First-principles data

When CaGaH5 (F-43m, #216) is calculated with DFT (PBEsol), the heat of formation is -0.16 eV per atom.

When CsLiWO4 (I-4, #82) is calculated with rSCAN (remark: doubtful: it includes the strain energy of another functional's geometry), the heat of formation is -2.42 eV per atom.